First-principles data

| Compound | Symmetry | Case | Theory | Result |
|---|---|---|---|---|
| SnC | P63mc, no. 186 | -2.4% uniaxial strain along [1-100] | DFT (PBE) | strain energy Es 6.754 meV atom⁻¹; uniaxial stress (+ tensile, − compressive) -5.406 GPa |
| TaNbVN3 | P-6, no. 174 | -4.5% biaxial strain in the (0001) plane, other dimensions held | DFT (PBE) | strain energy Es 105.4 meV atom⁻¹; average of the two in-plane principal stresses (tension taken as positive) -37.45 GPa |
| CdHgBr2I2 | P-4m2, no. 115 | +1% uniaxial strain along [110] | PET-OMAD-S+D3(BJ) (machine-learned potential) | strain energy Es 0.120 meV atom⁻¹; uniaxial stress (+ tensile, − compressive) 0.120 GPa |
| Co7Cu | C2/m | +1% uniaxial strain along [001] | MACE-MPA-0 (machine-learned potential) | strain energy Es 0.550 meV atom⁻¹; uniaxial stress (+ tensile, − compressive) 1.621 GPa |